First-principles data

[optB88-vdW//r2SCAN+rVV10] clean Mo(110), reaction Ru(EtCp)2 → C14H17Ru* + H* (by C-H scission; Ru(EtCp)2 = bis(ethylcyclopentadienyl)ruthenium) at a full inhibitor layer of butanethiol (bound by BuSH → C4H9S* + ½ H2; 5.9 per nm²), less one molecule per cell,, 1.54 nm² cell (remark: not checked against measurements; the inhibitors move aside, over an unknown barrier): reaction energy (from the separated reactants to the adsorbed products) = 0.26 eV
[DD-RSH-CAM] 2H-tungsten(IV) sulfide, Ge_{W} center: distance from the Ge atom to its nearest neighbour, S (charge 0) = 2.40 Å, displacement of the Ge atom from the lattice site (charge 0) = 0.03 Å, distance from the Ge atom to its nearest neighbour, S (charge -1) = 2.38 Å, displacement of the Ge atom from the lattice site (charge -1) = 0.08 Å, distance from the Ge atom to its nearest neighbour, S (charge -2) = 2.39 Å, displacement of the Ge atom from the lattice site (charge -2) = 0.04 Å
[transition-state theory on optB88-vdW//r2SCAN+rVV10] clean Ru(0001), reaction Ru(EtCp)(NC4H4) → Ru(EtCp)* + NC4H4* (Ru(EtCp)(NC4H4) = (ethylcyclopentadienyl)(pyrrolyl)ruthenium) at a full inhibitor layer of (dimethylamino)trimethylsilane (bound by SiMe3(NMe2) → SiC5H14N* + ½ H2; 1.9 per nm²), less one molecule per cell,, 1.57 nm² cell, gas at 10 Pa (remark: not checked against measurements; from a constrained structure, not a true saddle; with estimated vibrations): Arrhenius activation energy of the reaction from the adsorbed state (250 °C) = 0.87 eV, log10 of the rate constant of the reaction from the adsorbed state in s⁻¹ (250 °C) = 4.7, log10 of the reverse rate constant in s⁻¹ (250 °C) = 2.9, log10 of the forward rate per site in s⁻¹, ignoring the reverse reaction (250 °C) = 4.0
[rev-vdW-DF2] pristine (001) facet of monoclinic-phase WO3, ordered monolayer of the amine C12H27N (R-NH2 → RNH2*, R = dodecyl), 1.84 molecules per nm², 1 per cell (remark: this kind of calculation missed its lab check): monolayer thickness (from the uncoated surface's top atom to the molecules', not counting H) = 5.5 Å
[HSE06 on r2SCAN+rVV10 geometries] wurtzite Zn0.67Mg0.33O with Na on 4.17% of the cation sites and compensating vacancies on 2.08% of the O sites, stress-free, one quasi-random Zn30Mg16Na2O47 cell, uniform polarization reversal through the layered hexagonal structure: computed band gap (at the transition state) = 3.11 eV
[ωB97M-V//ωB97X-D3(BJ)] dissociation of CHBrI⁻ into CBrI⁻ and H in the gas phase (remark: not checked against measurements): dissociation energy at 0 K = 3.57 eV
[r²SCAN] substitutional Ti (Ni site) at the (110) twin boundary of NiSi in the MnP structure, 1.47 solute atoms per nm² (remark: not checked against measurements): segregation energy from the same sort of site in bulk NiSi (negative if bound) (most stable site) = -0.71 eV
[r²SCAN] zincblende boron nitride, Co_{B} center: local moment on the Co atom (charge -1, in its PAW sphere) = 2.25 μB
[scalar-relativistic ωB97M-V] neutral H atom interacting with a neutral Sn atom in vacuum, lowest electronic state found, head-on collision, by centre-of-mass energy (remark: not checked against measurements): distance of closest approach (at 1000 eV) = 0.2016 Å, distance of closest approach (at 3000 eV) = 0.1079 Å
[r²SCAN] gallium mononitride (GaN) (space group P63mc, No. 186), wurtzite structure, in shear on (0001) along [2-1-10], other stresses relaxed: distance between the Ga-N neighbours that the load stretches most (at 17.5% shear strain) = 1.991 Å, distance between the Ga-N neighbours that the load stretches most (at 21% shear strain) = 2.000 Å, distance between the Ga-N neighbours that the load stretches most (at 24.5% shear strain) = 2.013 Å, distance between the Ga-N neighbours that the load stretches most (at 28% shear strain) = 2.023 Å, distance between the Ga-N neighbours that the load stretches most (at 31.5% shear strain) = 2.035 Å, distance between the Ga-N neighbours that the load stretches most (at 35% shear strain) = 2.045 Å
[ωB97M-V//ωB97X-D3(BJ)] the gas-phase ion-pair formation e⁻ + MoCl3(OMe) → MoCl3⁻ + OCH3⁺ (rearranged) + e⁻ (remark: not checked against measurements): thermochemical threshold energy at 0 K = 7.84 eV
[HSE06-D3(BJ)//r2SCAN+rVV10] hydroxylated β-Ga2O3(010) with a terminal-OH coverage of 5.8 per nm² and a bridging-OH coverage of 5.8 per nm², reaction O-H* + ZrCl4 → O-ZrCl3* + HCl (first ligand exchange), 1.37 nm² cell (remark: not checked against measurements): adsorption energy before reaction (negative if bound) = -2.57 eV, reaction energy (from the separated reactants to the separated products, at the best site found) = -2.05 eV
[HISS] an O vacancy with added H near the interface of amorphous SiO2 on amorphous InGaZnO4 (model 2), 5.7 Å into the amorphous SiO2 from interface 1 (remark: one site in one model; not checked against measurements): binding energy (positive if bound) relative to a free H atom (charge +1 before and after) = 4.03 eV, binding energy (positive if bound) relative to a free H atom (charge 0 before and after) = 1.13 eV, binding energy (positive if bound) relative to a free H atom (Fermi level at the CBM of amorphous InGaZnO4) = 1.33 eV
[rev-vdW-DF2] one Hf-for-Si substitution 4.5 Å deep in CoSi2(111) with Si termination: height of Hf above the clean surface's top atoms = -4.37 Å, displacement of Hf from the lattice site = 0.16 Å, distance from Hf to the nearest Co = 2.46 Å, distance from Hf to the nearest Si = 2.75 Å, Bader charge of Hf = 1.38 e, largest displacement of a host atom = 0.42 Å
[rev-vdW-DF2] Mo on Zr's site in free-standing monolayer 1T-ZrSe2 (remark: a lower bound, as the guest's own compounds aren't counted; not checked against measurements): formation energy when neutral (Zr-rich, with Mo from bcc Mo) = 3.64 eV, formation energy when neutral (Se-rich, with Mo from bcc Mo) = -0.25 eV
[rev-vdW-DF2 on r2SCAN+rVV10 geometries] phosphosilicate glass (PSG) with P:Si = 1:8 (Si32P4O74 model), reaction Si-O + HCl → Si-Cl + H-O of one molecule with one Si-O bond, mean over 3 typical bonds (remark: barely checked against measurements; the glass is a bond-switching model; probably about 0.2 eV too low, to judge by coupled cluster on molecules; at some sites a higher saddle may lie on the way): transition-state energy (relative to the free gas and the empty glass) = 1.69 eV, activation barrier (from the molecule's lowest state beside the bond) = 1.83 eV
[optB88-vdW//rev-vdW-DF2] the reaction SiBrI2* → SiBrI* + I* on Si/Ti-terminated C54-TiSi2(131) (axes a < b < c) (remark: the same calculation in rev-vdW-DF2 missed its lab check): activation barrier from the adsorbed reactant = 0.02 eV
[r2SCAN+rVV10] short-circuited W(110)/Hf0.5Zr0.5O2(001)/W(110) capacitor with a polar Pca2_1 film, 8 cation planes thick, ordered alloy, at +1% biaxial strain, bcc W strained to fit the film, abrupt single-domain model, polarization counted from cubic fluorite (remark: the same calculation in HSE06 missed its lab check): electron barrier (interface that the polarization points away from) = 1.59 eV, electron barrier (interface that the polarization points toward) = 1.90 eV, hole barrier (interface that the polarization points away from) = 3.00 eV, hole barrier (interface that the polarization points toward) = 2.69 eV
[HSE06 on r2SCAN geometries] interstitial Zn solute atom in hydrogen-containing amorphous silicon nitride (SiN:H, 20% H), Fermi level at mid-gap (remark: not checked against measurements; the glass is a bond-switching model; no lower charge was tried; the guest binds to a flaw of the glass in some cells): most stable charge state = 0.00 e
[harmonic transition-state theory on optB88-vdW//rev-vdW-DF2] reaction Ni(Me-amd)* + H* → Ni* + HMe-amd* on Ni(111), HMe-amd: N,N'-dimethylacetamidine, Me-amd: N,N'-dimethylacetamidinate (remark: the same calculation in rev-vdW-DF2 missed its lab check on barriers): log10 of the forward rate constant in s⁻¹ (200 °C, per site at unit coverages) = 1.3, log10 of the forward rate constant in s⁻¹ (300 °C, per site at unit coverages) = 3.5, log10 of the forward rate constant in s⁻¹ (400 °C, per site at unit coverages) = 5.0, log10 of the backward rate constant in s⁻¹ (300 °C, per site at unit coverages) = 9.6
[ωB97M-V//PBE0-D3(BJ)] gas-phase reaction Co(acac)(cod) + H2 → CoH(cod) + Hacac, acac: acetylacetonato, cod: 1,5-cyclooctadiene (remark: not checked against measurements; a ground state's spin is unsure): reaction enthalpy at 298 K = 179.7 kJ/mol, Gibbs energy of reaction at 298 K and 1 bar = 155 kJ/mol, Gibbs energy of reaction at 500 K and 1 bar = 137 kJ/mol, Gibbs energy of reaction at 700 K and 1 bar = 119 kJ/mol
[transition-state theory on optB88-vdW//r2SCAN+rVV10] amorphous HfO2 with 6.7 OH per nm², reaction O-H* + HfCp2Cl2 → O-Hf(C5H5)Cl2* + CpH (HfCp2Cl2 = dichlorobis(cyclopentadienyl)hafnium), 1.19 nm² cell, gas at 10 Pa (remark: r2SCAN+rVV10 missed its lab check on sticking probabilities; one patch of a glass that a learned potential made; with estimated vibrations): log10 of the rate constant of the reaction from the adsorbed state in s⁻¹ (250 °C) = 4.1
[r2SCAN+rVV10//rev-vdW-DF2] SiCl2OH* → SiCl2* + OH* on Si-terminated tetragonal WSi2(112) (remark: the same calculation in rev-vdW-DF2 missed its lab check; no saddle, as the path falls straight to the products): energy of the proposed path's top above the adsorbed reactant = 0.04 eV
[HSE06] O vacancy with extra NH, near the a-HfO2/a-InGa3Zn2O8 interface, 0.2 Å into the amorphous HfO2 from interface 1 (remark: one site in one model; this method missed its lab check): isotropic N-14 hyperfine coupling of the atom with the most spin (charge state +1) = 28.5 MHz